| formula | space group | functional | result |
|---|---|---|---|
| GeSi2O6 | #5 | r2SCAN, of the electrons alone | optical refractive index 1.595; Δn 0.018 |
| ZrFeSi | #62 | GGA-PBE | formation energy from the elements -0.77 eV atom⁻¹ |
| Na3RhF6 | #225 | r²SCAN | electronic dielectric constant 2.13 |
| KRu2P2 | #139 | r²SCAN | ρ_calc 5.00 g/cm^3; E_hull (compound itself excluded from the hull) -84 meV atom⁻¹; cohesion energy 4.78 eV atom⁻¹; Fermi-level density of states 0.42 per eV per atom |
| Li4CaBi2 | R-3m | Boltzmann transport at a constant relaxation time (r2SCAN's bands fitted to HSE06's, with spin-orbit coupling) | complexity factor N_v*K* at a hole doping level of 10²⁰ cm⁻³ and T = 600 K 1.6 |
| Ba4BiS5 | #87 | r2SCAN+rVV10 | formation energy from the elements -1.94 eV atom⁻¹ |
| ordered CsAuBr0.5Cl2.5 | #107 | r2SCAN+rVV10 | ρ_calc 5.09 g/cm^3; E_hull (compound itself excluded from the hull) 7 meV atom⁻¹; cohesion energy 2.99 eV atom⁻¹ |
| Cd2SeI2 | #166 | r2SCAN+rVV10 | magnetization M 0.00 Bohr magnetons per atom |
| diboron trioxide | #92 | DD-r2SCANH | DD-r²SCANH direct–fundamental gap difference E_g,dir − E_g 0.26 eV |
| YGaO | #129 | r2SCAN+rVV10 | formation energy from the elements -2.31 eV atom⁻¹ |
| aluminium thiophosphate | #16 | the Bethe-Salpeter equation (on r2SCAN's bands) | total oscillator strength density of the lowest-lying bright exciton 0.12 per nm³; exciton singlet–triplet splitting 305.1 meV; polarization-maximized oscillator strength of the lowest bright excitonic transition 0.4 per nm³; BSE-calculated electron–hole binding energy of the lowest-lying spin-singlet exciton 1.035 eV; energy separation from S_1 to the first bright excitonic state 539 meV |
| LiSnBr3 | #173 | DD-r2SCANH with spin-orbit coupling | DD-r²SCANH direct–fundamental gap difference E_g,dir − E_g 0.28 eV |